Crystal & Case & Method & Remark & P–O separation at the saddle point for the bond that breaks [angstrom] & TS imaginary frequency (lower bound) [1/cm] & Zero-point energy (ZPE) correction to the activation barrier [eV] \\
\hline
clean (111) surface of copper & reaction C4H10O3P* → C4H10O2P* + O* at a full inhibitor layer of butylphosphonic acid (bound by BuPO3H2 → PC4H10O3* + ½ H2; 5.4 per nm²), simulation cell cross-section 1.48 nm² & r²SCAN+rVV10 & other bonds change too & 2.23 & 263 & -0.07 \\